{"compound": "BiMgZnInO6", "space_group": "R3", "method": "an optimally tuned hybrid (PBE-based)", "SR exact-exchange weight from optimal tuning [%]": 22.5, "Wannier spread Ω of the orbital used for tuning [Å²]": 1.03}
{"compound": "tetragonal HfSiS(001)/cubic LiCl(100) stack", "method": "r2SCAN+rVV10", "closest atomic contact across the interface [Å]": 2.49, "interface dipole potential step ΔV [eV]": 0.679}
{"compound": "Bi deposited on InGaAs2(110)", "method": "r2SCAN", "interfacial energy γ [J m⁻²]": 0.512}
{"compound": "I-4 Ni3P(110) on P4/nmm LaOBr(001)", "method": "r2SCAN+rVV10 with HSE06 band edges", "remark": "this method failed a lab check: a barrier's change between two metals on one substrate", "n-SBH [eV]": 1.62, "p-SBH [eV]": 3.41}
{"compound": "Pm-3m FeCo(110) on F-43m BeTe(110)", "method": "r2SCAN+rVV10", "closest atomic contact across the interface [Å]": 2.20, "interface dipole potential step ΔV [eV]": 0.906}
{"compound": "fcc Cu(100)/cubic Ge(100) stack", "method": "r2SCAN+rVV10", "closest atomic contact across the interface [Å]": 2.36, "interface dipole potential step ΔV [eV]": 0.0779}
{"compound": "sillenite-type Bi12SiO20(110) with a SiO2(100) [P4_12_12] overlayer", "method": "r2SCAN+rVV10 with HSE06 band edges", "valence band offset of SiO2 with respect to Bi12SiO20 [eV]": -1.90, "conduction band offset of SiO2 with respect to Bi12SiO20 [eV]": 2.29}
{"compound": "hexagonal TaS2(0001)/trigonal MgI2(0001) stack", "method": "r2SCAN+rVV10", "remark": "this method failed a lab check: work of separation", "work of separation per unit area [J m⁻²]": 0.247}